Computed values

r²SCAN+rVV10 gives La/Cl co-substituted rutile TiO2 (1 Ti-site La and 1 O-site Cl per 16 f.u.) (lowest arrangement found, stress-free, space group Cm) (remark: not checked against measurements; the rutile cell can't hold a distortion that may lower it; its symmetry isn't settled) an average length of the bonds to titanium of 1.931 Å, a minimum first-shell bond length R_min of Ti of 1.773 Å, an effective co-ordination number of titanium of 5.2, a maximum titanium offset with respect to its site in the ideal structure of 0.56 Å, an average length of the bonds to lanthanum of 2.327 Å and a minimum first-shell bond length R_min of La of 2.268 Å.
r²SCAN+rVV10 predicts that Ti-site co-substituted α-PbO2-type TiO2 (2 Sc + 1 W, 16-f.u. cell) (lowest arrangement found, stress-free, space group P1) (remark: not checked against measurements; the α-PbO2-type cell's phonons weren't tested) has an average length of the bonds to titanium of 1.938 Å, an effective co-ordination number of titanium of 5.4, an average length of the bonds to tungsten of 1.896 Å, an effective co-ordination number of tungsten of 5.6, an average length of the bonds to scandium of 2.084 Å and an effective co-ordination number of scandium of 5.9.
r²SCAN+rVV10 predicts that Dy/F co-substituted rutile TiO2 (1 Ti-site Dy and 1 O-site F per 16 f.u.) (lowest arrangement found, stress-free, space group Cm) (remark: not checked against measurements; the rutile cell can't hold a distortion that may lower it) has an average length of the bonds to titanium of 1.947 Å, a minimum first-shell bond length R_min of Ti of 1.825 Å, an effective co-ordination number of titanium of 5.7, a maximum titanium offset with respect to its site in the ideal structure of 0.16 Å, an average length of the bonds to dysprosium of 2.191 Å and a minimum first-shell bond length R_min of Dy of 2.163 Å.
r²SCAN+rVV10 gives a rutile cell of 16 TiO2 formula units with 1 Ti replaced with Lu and 1 H inserted interstitially (lowest arrangement found, stress-free, space group P1) (remark: not checked against measurements; the rutile cell can't hold a distortion that may lower it) an average length of the bonds to titanium of 1.951 Å, a minimum first-shell bond length R_min of Ti of 1.845 Å, an effective co-ordination number of titanium of 5.8, a maximum titanium offset with respect to its site in the ideal structure of 0.21 Å, an average length of the bonds to lutetium of 2.142 Å and a minimum first-shell bond length R_min of Lu of 2.134 Å.
r²SCAN+rVV10 predicts that an anatase-phase TiO2/SiO2 superlattice with (001) interfaces (2 and 1 cation planes in turn, stress-free, space group C2/c) (remark: not checked against measurements) has an average length of the bonds to titanium of 1.931 Å, a minimum first-shell bond length R_min of Ti of 1.882 Å, an effective co-ordination number of titanium of 5.8, a maximum titanium offset with respect to its site in the ideal structure of 0.26 Å, an average length of the bonds to silicon of 1.784 Å and a minimum first-shell bond length R_min of Si of 1.722 Å.
r²SCAN+rVV10 gives rutile-structured TiO2 with 1 strontium substituted for titanium and 1 missing oxygen atom per 12 formula units (lowest arrangement found, stress-free, space group P1) (remark: not checked against measurements; the rutile cell is probably only metastable; the rutile cell is partly reconstructed; the rutile cell can't hold a distortion that may lower it) an average length of the bonds to titanium of 1.921 Å, a minimum first-shell bond length R_min of Ti of 1.729 Å, an effective co-ordination number of titanium of 5.2, a maximum titanium offset with respect to its site in the ideal structure of 1.85 Å, an average length of the bonds to strontium of 2.605 Å and a minimum first-shell bond length R_min of Sr of 2.399 Å.
r²SCAN+rVV10 predicts that anatase TiO2 with 3 B for Ti and 1 interstitial B in 16 formula units (lowest arrangement found, stress-free, space group P1) (remark: not checked against measurements) has an average length of the bonds to titanium of 1.928 Å, a minimum first-shell bond length R_min of Ti of 1.762 Å, an effective co-ordination number of titanium of 5.4, a maximum titanium offset with respect to its site in the ideal structure of 0.51 Å, an average length of the bonds to boron of 1.397 Å and a minimum first-shell bond length R_min of B of 1.336 Å.